a single Sb adatom at an A step (with a square microfacet) of Pt(111); PBEsol; energy at the step's foot relative to the terrace -0.806 eV